| Formula | Space group | System | experimental value | Method | Remark | IP [eV] |
|---|---|---|---|---|---|---|
| Sb3AsN4 | - | sheet | - | SCAN | doubtful | 5.0 |
| orthorhombic AlBN2 | Pmc2_1 | (010)-oriented surface, 10.0 Å thick film | - | GGA-PBEsol | - | 5.3 |
| rhombohedral NaNCO | R3m | (11-20)-oriented surface, 5.2 Å thick film | - | GGA-PBEsol | - | 6.0 |
| cubic MgO | Fm-3m | (110)-oriented surface, 16.4 Å thick film | MgO (Fm-3m): ionisation energy 9.1 eV (UPS) | GGA-PBEsol | - | 4.7 |
| rhombohedral Zn2PI | R3m | sheet, number of layers: 4 | - | HSE06+D3(BJ) | doubtful: the run may have ended in a false, metastable or unconverged electronic or spin state | 4.4 |
| PtZrSn2S4Se4 | - | sheet | - | HSE06@PBE | - | 6.3 |
| trigonal Hg3S2Te | P3m1 | (11-20)-oriented surface, 6.6 Å thick film | - | GGA-PBE | - | 5.4 |
| trigonal Zn4SSe2Te | P3m1 | (11-20)-oriented surface, 10.2 Å thick film | - | GGA-PBE | - | 5.4 |
| orthorhombic As2O3 | Fdd2 | sheet, number of layers: 2 | - | r2SCAN+D3(BJ) | - | 6.2 |
| zinc-blende SnC | - | (110)-oriented surface, d_slab = 9.0 Å, hydrogen termination | - | optB88-vdW | - | 4.8 |
| orthorhombic GaSc2N3 | Immm | (010)-oriented surface, 6.7 Å thick film | - | GGA-PBEsol | - | 4.1 |
| trigonal MoSSe | P-3m1 | sheet, 1 ML | - | vdW-DF-cx | doubtful | 6.0 |